Calculated properties

compound & space group & case & theory & remark & result \\
\hline
rutile TiO2 & P42/mnm & platinum at the titanium position, net spin moment: 1 μB for charge +1, 0 μB for charge 0 & r²SCAN & depends on the cell's size; from an extrapolated curve; such barriers missed their lab check, and real ones can be far lower & ΔEb for e⁻ capture (Marcus), initial charge state +1 0.96 eV \\
wurtzite AlN & - & zirconium at the aluminum position neighboring oxygen at the nitrogen position, charge -1, spin 1/2, about Cs symmetry, nucleus: N with 3 Al at 1.85 to 1.88 Å and 1 Zr at 2.12 Å, 2.12 Å from the atom with the most spin, mean of 2 alike & r²SCAN on HSE06 geometries & in a test radical the isotropic part was over 25% off the all-electron value & ¹⁴N Fermi contact hyperfine constant 2.03 MHz; ¹⁴N dipolar HFCC A_dip (A∥ = A_iso + 2A_dip) 1.39 MHz \\
Mg_3 adsorbed on pristine CoSi2(111) with an outermost Si-Co-Si trilayer & - & lowest-lying isomer found, unreacted with the support & RPBE & the same calculation in r2SCAN+rVV10 missed its lab check & energy gain per atom on clustering of isolated adatoms (positive if clustering is favourable) -0.33 eV; binding energy of one atom to the rest of the adsorbed cluster, relative to an isolated adatom (positive if bound) -0.61 eV; energy per atom relative to the bulk metal -0.66 eV; per-atom atomization energy of the supported cluster, to free atoms and the bare surface 1.99 eV \\
bilayer of one H-WTe2 layer on one polar CuInP2S6 layer & - & √3×√3 on 1×1 cells, rotated by 30°, the polar layer strained to fit, the polar layer's dipole towards H-WTe2, which lies on its side with the Cu & optB86b-vdW & not checked against measurements; sensitive to the choice of valence shells & interlayer BE 23.96 meV Å⁻²; vertical distance between the nearest atomic planes of adjacent layers 3.300 Å \\